Calculated properties

Formula, Symmetry, measured, Theory, Remark, εs
Ca2AgCuF8, "P-1, No. 2", -, r²SCAN and HSE06, -, 6.5
Sr2CoUO6, P21/c, -, r²SCAN+U and HSE06, -, 14.1
wurtzite-stannite Cu2ZnGeS4, "Pmn2_1, No. 31", -, r2SCAN, -, 9.8
K2Pb(OH)6, "R-3, No. 148", -, r2SCAN, -, 7.3
beta-GaO(OH), "Pmn2_1, No. 31", -, r2SCAN, -, 11.9
TlAlMo2O8, P-3m1, -, r2SCAN, has imaginary modes, 9.3
KSrAsO4·8H2O, I41md, -, r2SCAN, -, 5.0
CaAs2S4, "P1, No. 1", -, r²SCAN and r²SCAN+rVV10, -, 20.2
ordered Zr0.5Ti0.5O2, "I4_1/a, No. 88", "Zr0.5Ti0.5O2 (disordered (high-temperature form), Pbcn): static permittivity 42.4 (ceramic, at 8.3 GHz, 94% dense, quenched, cation-disordered)", r2SCAN, -, 29.9
Zn2Sn3O8, "C2/m, No. 12", -, r2SCAN, -, 9.8
Y5Co2O12, "P1, No. 1", -, r²SCAN+U and HSE06, -, 16.0
CaAg2ZnF8, P-1, -, r²SCAN and HSE06, -, 7.3
NaO2, Pnnm, -, r²SCAN and HSE06, -, 4.2
CsGa(SeO3)2, "C2/m, No. 12", -, r2SCAN, -, 9.2
ScGeTaO6, "P4_2nm, No. 102", -, r2SCAN, -, 23.8
BeCdSn2As4, "I-4, No. 82", -, r²SCAN and r²SCAN+rVV10, -, 15.2
Sb4O5Br2, "P2_1/c, No. 14", -, r2SCAN, -, 26.5
ZnGe(SO4)3, "R3c, No. 161", -, r2SCAN, -, 6.9
In2(BF4)F, "Cm, No. 8", -, r²SCAN and r²SCAN+rVV10, -, 16.5
Ba2Ca2BiAsO, "I4mm, No. 107", -, r²SCAN and r²SCAN+rVV10, -, 20.6
AgAu2O4, "I4_1/a, No. 88", -, r²SCAN and HSE06, -, 12.2
Hg2AsCl2, "C2/m, No. 12", -, r²SCAN and r²SCAN+rVV10, -, 18.8
BaSrGa4O8, Imm2, -, r2SCAN, -, 11.2
Cs2MgH4, "I4/mmm, No. 139", -, r2SCAN, -, 9.2